We ran r2SCAN on Zr$_{3}$IrCu$_{2}$Al$_{3}$ in P$\bar{6}$2m (under 12 GPa pressure) and found that its volume is 15.7 Å³ per atom.